DFT results

free pair of neutral chlorine and tantalum atoms, lowest unrestricted SCF solution located
functional: scalar-relativistic ωB97M-V
remark: unlike r2SCAN's
number of spin-up minus spin-down electrons with the atoms 0.7 Å apart: 0.00
number of spin-up minus spin-down electrons with the atoms 1.2 Å apart: 2
number of spin-up minus spin-down electrons with the atoms 1.3 Å apart: 2
number of spin-up minus spin-down electrons with the atoms 1.4 Å apart: 2
number of spin-up minus spin-down electrons with the atoms 1.5 Å apart: 2
number of spin-up minus spin-down electrons with the atoms 1.6 Å apart: 2

free pair of neutral iron and xenon atoms, lowest unrestricted SCF solution located
functional: scalar-relativistic r2SCAN
number of spin-up minus spin-down electrons with the atoms 0.7 Å apart: 0.00
number of spin-up minus spin-down electrons with the atoms 0.8 Å apart: 0.00
number of spin-up minus spin-down electrons with the atoms 0.9 Å apart: 0.00
number of spin-up minus spin-down electrons with the atoms 1 Å apart: 0.00
number of spin-up minus spin-down electrons with the atoms 1.1 Å apart: 0.00
number of spin-up minus spin-down electrons with the atoms 1.2 Å apart: 2

an isolated pair of neutral Mo and I atoms, lowest electronic state found, spin-unrestricted
functional: scalar-relativistic r2SCAN
number of spin-up minus spin-down electrons with the atoms 0.8 Å apart: 1
number of spin-up minus spin-down electrons with the atoms 0.9 Å apart: 3
number of spin-up minus spin-down electrons with the atoms 1 Å apart: 3
number of spin-up minus spin-down electrons with the atoms 1.1 Å apart: 3
number of spin-up minus spin-down electrons with the atoms 1.2 Å apart: 3
number of spin-up minus spin-down electrons with the atoms 1.3 Å apart: 1

an isolated pair of neutral Os and Pt atoms, lowest electronic state found, spin-unrestricted
functional: scalar-relativistic MP2
remark: unlike r2SCAN's
number of spin-up minus spin-down electrons with the atoms 1 Å apart: 2
number of spin-up minus spin-down electrons with the atoms 1.2 Å apart: 0.00